Computed values

GGA-PBEsol run on w-AlN, Cr at an interstitial site (Cr_i), charge state +3, 3 unpaired electrons finished: d(Cr–Al) for the 2 closest Al atoms = 2.33 Å, longitudinal force constant Φ_L(Cr–Al) for the 2 Al atoms nearest to Cr = 10.3 eV/Å², interatomic distance r(Cr–N) to the 6th closest N atom = 2.37 Å, Cr–N stretching force constant for the 6th nearest N atom = -1.6 eV/Å², separation between chromium and its 3rd closest neighbouring aluminum atom = 2.41 Å, Cr–Al bond-stretching force constant k (3rd closest Al atom) = 8.2 eV/Å²
r2SCAN+rVV10 run on Pt(111), with a quarter layer of O in fcc hollows (2×2), reaction Pt(MeCp)Me3 → C9H15Pt* + H* (dissociative adsorption), 1.07 nm² cell (remark: its electronic state is in doubt) finished: transition-state interatomic distance of the H–C bond broken in the reaction = 1.60 Å, lower-bound estimate of the transition structure's imaginary frequency = 898 cm-1
optB88-vdW//rev-vdW-DF2 run on BH(ads) on Ir(100), 1.19 nm² surface supercell (remark: at best metastable in rev-vdW-DF2) finished: mean reaction energy per adsorbate for forming the adlayer from BH3(g) and H2(g), at 23.5 nm⁻² = -1.41 eV
harmonic transition-state theory on rev-vdW-DF2 run on the reaction CH3OH* → CH3* + OH* on Si-terminated ZrSi2(021) (axes c < a < b) (remark: this method missed its lab check on barriers; a lower path, on which other bonds change too, may exist) finished: log10 of the forward rate constant in s⁻¹ at 200 °C = 0.1, log10 of the forward rate constant in s⁻¹ at 300 °C = 2.5, log10 of the forward rate constant in s⁻¹ at 400 °C = 4.2, log₁₀(k_−1/s⁻¹), reverse step, per site with θ = 1 for each reacting adsorbate, T = 300 °C = -17.2, base-10 logarithm of the reactive sticking coefficient at 300 °C = -7.6
r2SCAN+rVV10 run on Sr/Zr co-doped zinc-blende AlN (4.17% Sr and 4.17% Zr, as fractions of cation sites), fully relaxed, single Al44Sr2Zr2N48 SQS (remark: not checked against measurements) finished: unit-cell parameter a = 4.437 Å
r²SCAN run on Zr at the Σ13 (510) symmetric tilt grain boundary about [001] in bcc Mo, ground-state solute position, one solute per 0.76 nm² of boundary finished: solute-to-nearest-Mo distance for the Zr solute = 3.00 Å, q_Bader of the Zr solute = 1.37 e, Voronoi volume of the Zr solute = 20.2 Å^3
PBEsol on HSE06 geometries run on 4H-SiC, substitutional Tc impurity at the Si site (TcSi), 4H polytype, charge +1, spin 1, on the quasi-cubic site of Si, about C3v symmetry, nucleus: C with 4 Si at 1.87 to 1.89 Å, 4.38 Å from the atom with the most spin, mean of 6 alike finished: isotropic HFCC for ¹³C = 1.11 MHz, anisotropic ¹³C HFC A_aniso (A∥ = A_iso + 2A_aniso) = 0.41 MHz, integrated spin magnetization in the atom's Voronoi volume = 0.005 electrons
r²SCAN run on α-quartz SiO2 (P3221, no. 154), defect pair of a substitutional S impurity at the O site and a substitutional Zr impurity at the Si site (SO–ZrSi), total magnetization (μB): 0 for q = +2, 1 for q = +1, metastable minimum for q = +1 (remark: it has rearranged away from the named sites) finished: mass-weighted structural difference ΔQ = (Σ m_i ΔR_i²)^½ between charge states +2 and +1 = 12.11 amu^½ Å, maximum ionic displacement between the +2 and +1 charge states = 1.10 Å
harmonic transition-state theory on rev-vdW-DF2 run on the reaction SiICH2CHCH2* → SiCH2CHCH2* + I* on Ni/Si-terminated NiSi(010) (axes b < a < c) (remark: this method missed its lab check on barriers) finished: log10 of the forward rate constant in s⁻¹ at 200 °C = 11.0, log10 of the forward rate constant in s⁻¹ at 300 °C = 11.2, log10 of the forward rate constant in s⁻¹ at 400 °C = 11.4, log₁₀(k_−1/s⁻¹), reverse step, per site with θ = 1 for each reacting adsorbate, T = 300 °C = 10.6
r2SCAN on HSE06 geometries run on monoclinic HfO2 (P21/c, no. 14), defect pair of a substitutional Y impurity at the Hf site and H at an interstitial site (Y_Hf–H_i), defect charge +1, electron spin 1/2, point symmetry ~C1 finished: total net spin on hydrogen atoms = 0.00 electrons, total net spin on hafnium atoms = -0.04 electrons, total net spin on oxygen atoms = 1.05 electrons, total net spin on yttrium atoms = 0.00 electrons
r2SCAN+rVV10 run on a free-standing (101) film of 8 cation layers cut from polar orthorhombic (Pca21) Hf0.5Zr0.5O2, polar axis c, Hf and Zr in alternate planes, with 1 HCl taken up on each face per 37 Å² cell (remark: not checked against measurements; it may have no barrier to the lower form; only metastable) finished: mean bond length of Cl bound to 1 cation (at the polarization's negative face) = 2.37 Å, mean Bader charge of Cl bound to 1 cation (at the polarization's negative face) = -0.64 e, ⟨d_M–O⟩ for μ_3-O at the negative polar surface = 2.10 Å, average partial charge (Bader) of O with cation coordination number 3 at the negative polar surface = -1.30 e, average cation–OH bond length for 1-fold coordinated OH on the negative polar surface = 1.92 Å, average Bader charge of OH coordinated to 1 cation on the negatively polarized surface = -0.61 e
HSE run on H_i defect in amorphous Sn-Zn oxide, cation ratio Sn:Zn = 1:2, structure 3, 154 atoms per cell, E_F = E_C, μ = ½E(H2) (remark: a learned potential made the glass; not checked against measurements; includes a lasting rearrangement of the glass) finished: ΔE_f of OH adjacent to two trapped electrons at its lowest-energy site (q = -1) = -0.46 eV
rev-vdW-DF2 run on clean rutile GeO2(110), ordered monolayer of the carboxylic acid C9H18O2 (R-COOH → RCOO* + H*, R = octyl, H* on a surface anion), grafting density 2.8 molecules/nm², 1 per simulation cell (remark: this kind of calculation missed its lab check; sensitive to the slab's thickness; such tilts were far too large) finished: chain tilt θ_t away from the perpendicular to the surface = 63 °
a mean-field microkinetic model on r2SCAN+rVV10//rev-vdW-DF2 (worse than guessing on published processes) run on thermal ALD of CuAl on Al/Cu-terminated η2-CuAl(001) (axes b < c < a) from [CuI]3, then AlH(CH3)2, doses: 10 Pa for 2 s then 100 Pa for 10 s, with 5 s purges (remark: this model missed its lab check; growth may be false or begin too cold, as the functionals may put it too far downhill; growth from the precursor alone may be false; self-limited growth, off the film's composition) finished: net Al GPC at 100 °C = 1.9 atoms/nm², net Cu GPC at 100 °C = 15 atoms/nm²
transition-state theory on RPBE//r2SCAN+rVV10 run on bare Cu(111) facet, reaction AlMe2* → AlMe* + Me* (further dissociation; following AlMe3 → AlMe2* + Me*; the grafted Al is bonded to three Cu of the surface), surface cell area 0.88 nm² (remark: not checked against measurements) finished: base-10 logarithm of the barrier-crossing rate constant in s⁻¹ at 100 °C = 1.3, base-10 logarithm of the barrier-crossing rate constant in s⁻¹ at 200 °C = 3.5, base-10 logarithm of the barrier-crossing rate constant in s⁻¹ at 300 °C = 5.0, base-10 logarithm of the barrier-crossing rate constant in s⁻¹ at 400 °C = 6.0
DD-PBE0 on HSE06 geometries run on MgO (Fm-3m, no. 225), substitutional Ni impurity at the Mg site (NiMg), charge -1, spin 1/2, about D2h symmetry, nucleus: Mg with 6 O at 1.99 to 2.12 Å, 4.23 Å from the atom with the most spin, mean of 2 alike (remark: the isotropic part lacks core polarization) finished: isotropic hyperfine constant a(²⁵Mg) = -0.47 MHz, anisotropic ²⁵Mg hyperfine coupling constant b (A∥ = a + 2b) = -0.10 MHz
r²SCAN run on α-Al2O3, defect pair of a substitutional C impurity at the Al site and a substitutional C impurity at the Al site (CAl–CAl), charge -2, Ci symmetry, atom: one of the defect's two C, with 1 C and 2 O as neighbours finished: highest single-atom vibrational wavenumber with all other atoms frozen = 1503 cm-1, ν̃_E (intermediate-stiffness axis, all other atoms fixed) = 1135 cm-1, lowest vibrational wavenumber from the single-atom partial Hessian (all other atoms frozen) = 522 cm-1
r2SCAN+rVV10 run on M-phase (P21/c) ZrO2 (-111) film with 6 layers of metal ions and vacuum on both sides, 2 H2O on each face, 2 Al_Zr + 1 V_O per 44 Å² cell, dopants mid-film (remark: not checked against measurements) finished: mean Δ bond vector, doped vs undoped, cation layer 1 from the surface, symmetrized over both faces = 0.07 Å, mean Δ bond vector, doped vs undoped, cation layer 2 from the surface, symmetrized over both faces = 0.14 Å, mean Δ bond vector, doped vs undoped, cation layer 3 from the surface, symmetrized over both faces = 0.38 Å
ωB97X-D3(BJ) run on reactant-side minimum of Ir(acac)(CO) + PH3 = IrH(acac)(PH2)(CO), a gas-phase oxidative addition, singlet; acac: acetylacetonate finished: entropy difference ΔS vs. free reactants (298 K, 1 bar) = -157.3 J/(mol K), net Hirshfeld charge on the first reactant moiety = -0.22 e
r2SCAN+rVV10 run on clean (100) surface of silicon with p(2×2) ordering of buckled dimers, C atom (bonded to 3 H and N; one of 4 alike) of intact adsorbed Zr(NEtMe)4, adsorbate coverage of 0.42 per nm² (remark: partly dissociated, with a bond stretched by over 18%) finished: shortest C-H bond distance = 1.09 Å, d_max(C–H) = 1.10 Å, internuclear distance of the carbon-nitrogen bond = 1.45 Å, height relative to the topmost heavy atom of the surface before adsorption = 4.8 Å
r²SCAN run on an extra Ge atom in amorphous Si2N2O, charge +1, mean over cells' lowest sites (remark: a learned potential made the glass; the guest binds to a flaw of the glass in some cells) finished: atoms-in-molecules (AIM) charge on Ge = 0.92 e, N↑ − N↓ = 1 μB
HSE06 on r2SCAN geometries run on a-In-Ga-O (cation ratio In:Ga = 1:5), In atom (bonded to 6 O at 2.04 to 2.46 Å), sample 4, generated by quenching, no defect introduced (remark: such values missed their lab check, which had only other elements; a learned potential made the glass) finished: quadrupole coupling constant C_Q of ¹¹⁵In = -294 MHz
HISS + transition-state theory with a kT/h prefactor run on Si dangling bond back-bonded to three Si atoms near the HfO2/Si(001) interface, 0.6 Å into the Si from interface 1, the upper (001) face of Si against HfO2, total charge -1, reaction: Si-H + H in a bond of the channel → bare Si + H2 (remark: one path at one site in one model; the products have a lower arrangement; the same calculation in HSE06 missed its lab check) finished: decadic logarithm of the ZPVE-corrected rate constant of the reverse reaction in s⁻¹ at 125 °C = 3.3, decadic logarithm of the ZPVE-corrected rate constant of the reverse reaction in s⁻¹ at 400 °C = 7.5
r²SCAN run on alpha-GaN, defect pair of a substitutional Mn impurity at the Ga site and H at an interstitial site (Mn_Ga–H_i), total spin moment of 3 μB in the +2 charge state and 4 μB in the +1 charge state (remark: the pair isn't bound at some charges; such values missed their lab check) finished: energy of the effective phonon mode at charge +2, 1D configuration coordinate for the +2/+1 transition = 37 meV, structural relaxation energy of the q = +1 state from the atomic positions of the q = +2 state = 0.65 eV, Huang-Rhys parameter for charge state +1, from the relaxed geometry of charge state +2 = 15, energy of the effective phonon mode at charge +1, 1D configuration coordinate for the +2/+1 transition = 39 meV